Simulation summary

Compound	System	Theory	Remark	Result
Si(SiH3)(OH)2-SiH3 + ClO⁻ reaction in water (Si–Si bond oxidation, silicon cluster model)	1 M etchant, 3 extra explicit solvent waters, competing path to the lowest found, oxidation in multiple steps	r²SCAN-D4/SMD//B3LYP-D4	this method missed its lab check; only the oxidant's O transfer was searched, and its Cl transfer may be much faster	Gibbs energy barrier at 25 °C (largest rise from the reactants or any minimum reached first) 30.9 kJ/mol
hydroxylated MgO(111), with 13.1 bridging OH per nm²	etch step *Mg + *OH + HCl(g) + H2O(g) → *Mg-Cl + H2O(g) + H2O(g) (HCl turning OH into H2O, with H2O as the proton's relay), 0.91 nm² cell	transition-state theory on RPBE//r²SCAN+rVV10	not checked against measurements; a higher saddle may lie on the way; a lower path may exist; the products lie above the transition state; the saddle covers only a later part of the step; the saddle may be that of another motion	log10 of the rate constant of crossing the barrier in s⁻¹ (from an intermediate, 25 °C) 5.9; log10 of the rate constant of crossing the barrier in s⁻¹ (from an intermediate, 250 °C) 9.1; log10 of the rate constant of crossing the barrier in s⁻¹ (from an intermediate, 600 °C) 10.8